DFT results

| Formula | Symmetry | Case | Method | Remark | Result |
|---|---|---|---|---|---|
| bare W(110) as against amorphous TiO₂ with 4.1 × 10¹⁴ OH/cm² | - | initial uptake of tetrakis(dimethylamido)hafnium after the inhibitor (dimethylamino)trimethylsilane (100 Pa; a full layer wherever it stays), precursor at 10 Pa | transition-state theory on r2SCAN+rVV10 (no better than guessing on published processes) | this method missed its lab check on sticking probabilities; first steps on ideal surfaces, not a film's selectivity; one patch of a glass that a learned potential made; this approach missed its lab check on selectivity; uptake on TiO2 is rough; uptake on W(110) may be too high | log10 of the uptake rate on W(110) over that on TiO2 (150 °C) 7.6; log10 of the uptake rate on W(110) over that on TiO2 (250 °C) 6.0; log10 of the uptake rate on W(110) over that on TiO2 (350 °C) 4.9 |
| interstitial Cl in amorphous In-Ga-Zn oxide (In:Ga:Zn = 2:1:2) | - | at a site where it rests at charge -1 as a chloride ion, with Cl bonded to Zn at 2.57 Å, In at 2.58 Å, Fermi level at the conduction band minimum, against ½Cl2 | HISS | a learned potential made the glass; not checked against measurements; one site in one model | formation energy (charge -1) -1.84 eV |
| TiSi2 | Fddd | Mo on Si's site, with a the shortest axis and c the longest | PBEsol + defect scattering theory | not checked against measurements | residual resistivity in the dilute limit (averaged over directions) 29.8 μΩ cm per at.% |
| polar orthorhombic (Pca21) Hf₀.₅Zr₀.₅O₂ with La on 12.5% of the cation sites and compensating vacancies on 3.12% of the O sites | - | (001) film at +2% biaxial strain, one quasi-random Hf14Zr14La4O62 cell, single domain, axis 1 the long one and 3 along the polarization as counted from fluorite | DFT-r2SCAN | not checked against measurements; the polar phase is strongly distorted | piezoelectric constant d33,f of a clamped film (along its normal) -4.93 pm/V |
| an isolated pair of neutral C and P atoms | - | lowest electronic state found, spin-unrestricted | scalar-relativistic r2SCAN | - | expectation value of S² (0.7 Å apart) 0.76; expectation value of S² (0.8 Å apart) 0.76; expectation value of S² (0.9 Å apart) 0.76; expectation value of S² (1 Å apart) 0.76; expectation value of S² (1.1 Å apart) 0.76; expectation value of S² (1.2 Å apart) 0.76 |
| gaseous Sc(MeCp)2 | - | name: bis(methylcyclopentadienyl)scandium | ωB97X-D3(BJ) | - | shortest Sc-C distance (center to ligand) 2.397 Å; longest Sc-C distance (center to ligand) 2.477 Å; MeCp-Sc-MeCp angle 165 degrees |
| amorphous In-Zn oxide (In:Zn = 1:1) | - | In atom (bonded to 5 O; 2.64 Å from the defect) at interstitial H (charge +1; as a hydroxyl; nearest metals In at 2.6 Å, In at 2.6 Å, In at 2.7 Å, In at 2.8 Å and In at 2.8 Å) | DFT-r2SCAN | such values missed their lab check, which had only other elements; a learned potential made the glass; includes a lasting rearrangement of the glass | quadrupole coupling C_Q of ¹¹⁵In -181 MHz; field-gradient asymmetry η 0.75 |
| amorphous Al₂O₃ surface bearing 7.2 OH groups per nm² | - | reaction C3H7Cl2Si* + H* → C3H8 + Cl2Si* at a full inhibitor layer of trichloro(propyl)silane (bound by Si(nPr)Cl3 + H* → SiC3H7Cl2* + HCl; 2.7 per nm²), 1.11 nm² cell | r2SCAN+rVV10 | this method missed its lab check on layers' densities and losses; one patch of a glass that a learned potential made; the slab has a lower form | reaction energy (to the adsorbed products) 2.29 eV; reaction energy (to the separated products) 2.31 eV; desorption energy of the gaseous product 0.02 eV |